When an O atom (bonded to 3 Si at 1.76 to 1.81 Å; 2.4 Å from the defect's centre; 0.3 Å into the Si from the interface) at interstitial H (charge +1; 0.1 Å into the amorphous SiO2 from the interface) in a stack of (110)Si/SiO₂ structure is calculated with HSE06 ΔSCF (remark: atoms' shifts narrowly missed their lab check; one small model of the interface; atoms move off their sites), the O 1s core-level shift relative to the same atom in the defect-free structure is 2.38 eV.
When the vacancy-Al pair (V_O–Al_Zr) in monoclinic O₂Zr (charge +2, spin 1/2, on the O site with 3 Zr at a mean 2.09 Å, about C1 symmetry, nucleus: Zr with 7 O at 2.04 to 2.28 Å, 4.73 Å from the atom with the most spin) is calculated with DD-PBE0 on HSE06 geometries, the ⁹¹Zr quadrupole coupling constant CQ is -27.1 MHz and the site spin magnetisation (Voronoi-cell integration) is 0.002 electrons.
We ran PBE0-D3(BJ) on r2SCAN+rVV10 geometries on the reaction Ge-Ge + CH3OH → Ge-OCH3 + H-Ge of one molecule with one Ge-Ge bond in amorphous GeSe network (lowest value found among bonds of this type) (remark: the same calculation in r2SCAN+rVV10 missed its lab check on reaction energies; a learned potential made the glass) and found that its energy change on reaction, starting from the free gas and the gas-free glass (negative when favoured) is 0.63 eV.
We ran B3LYP-D4/C-PCM with no outer waters on Mg(C₄H₅O₆)(H₂O)₅⁺ (aq) (octahedral, singlet, ligand bound by 1 carboxyl O, protonated at alcohol O ×2 and carboxyl O; ligand, in any protonation state: L-tartrate) and found that its bond distance between the magnesium centre and the carboxyl O donor atom is 2.049 Å, its length of the shortest Mg–OH₂ bond is 2.090 Å and its largest Mg–Ow bond distance is 2.104 Å.
We ran HSE06 on r2SCAN geometries on an O atom (bonded to 1 In and 2 Ga at 1.81 to 2.09 Å) in non-crystalline In–Ga–Zn oxide with [In]:[Ga]:[Zn] = 1:4:1 (defect-free quenched configuration #5) (remark: such values missed their lab check; a learned potential made the glass) and found that its nuclear quadrupole coupling constant C_Q of ¹⁷O is 5.42 MHz.
When the etch step SOCl2(g) → Cl (on 1 Ge) + SOCl (on 1 Ge and 1 O) (SOCl2 breaking its S-Cl bond) on pristine (110) facet of rutile-phase GeO₂ (lateral cell size: 1.07 nm²) is calculated with r2SCAN+rVV10 (remark: sensitive to the slab's thickness), the scissile Cl–S bond length in the transition structure is 2.57 Å.
We ran PBEsol ΔSCF on HSE06 geometries on a Ga atom (bonded to 3 N at 1.88 to 1.89 Å; 0.0 Å from the defect's centre; 1.1 Å into the Al0.25Ga0.75N from the interface at the metal face (0001) of Al0.25Ga0.75N) at a Ga dangling bond (backed by three N) (charge +1; 1.1 Å into the Al0.25Ga0.75N from the interface at the metal face (0001) of Al0.25Ga0.75N) in a stack of slab of Al₀.₂₅Ga₀.₇₅N with Si₃N₄-covered polar faces (remark: atoms' shifts narrowly missed their lab check; one small model of the interface) and found that its Ga 2p core-level shift relative to the same atom in the defect-free structure is 1.27 eV, its initial-state contribution to the Ga 2p core-level shift relative to the same atom without the defect is 1.22 eV and its Ga 2p chemical shift due to final-state effects, relative to the same atom in the defect-free system is 0.05 eV.
When a P atom occupying a Be lattice site (P_Be) in wurtzite BeO (defects of charge +1, no scattering by free electrons or holes, mean over crystal directions) is calculated with HSE06 (partly with r2SCAN force constants) + T-matrix and Boltzmann transport (remark: the same calculation in r2SCAN missed its lab check on dopants that give free carriers; the defect's scattering is probably a little low; from a small supercell, whose images affect the defect strongly), the κL at 300 K with 1 × 10¹⁷ defects/cm³ is 381 W/m·K, the κL at 300 K with 1 × 10¹⁸ defects/cm³ is 371 W/m·K, the 300 K lattice thermal conductivity at a defect density of 1E19 cm-3 is 301 W/m·K, the lattice thermal conductivity at 300 K for a defect concentration of 1 × 10²⁰ cm⁻³ is 120 W/m·K and the lattice thermal conductivity (LTC) with 1 × 10^21 defects/cm^3 at T = 300 K is 25.8 W/m·K.